DFT results

r²SCAN+D3(BJ) predicts that Sr2TiO3F2(100) surface in #129 (3.8 Å film) has a valence band maximum below the vacuum level of 6.4 eV.
r2SCAN predicts that Co3Al4(0001) surface in #166 (12.8 Å film) has a mean density of states in a window of roughly ±0.2 eV centred on E_F of 0.678 states/eV per atom.
MS1 gives a sheet of HfTiSnS6 in R3 (2 layers) a conduction-band effective mass of 0.57 m₀.
BEEF-vdW predicts that Sc5Pd4Zn(110) surface in #123 (9.2 Å film) (remark: doubtful) has a mean density of states in a window of roughly ±0.2 eV centred on E_F of 0.743 states/eV per atom.